Computed values

In₄NPAs₂ (space group R3m, no. 160) (ε_[1-100] = +1%, uniaxial) was studied in HSE06 hybrid DFT, where its mean density of states in a window of roughly ±0.2 eV centred on E_F equals 0.053 states/eV per atom, its E_strain equals 0.483 meV per atom and its uniaxial stress (tension positive) equals 0.684 GPa.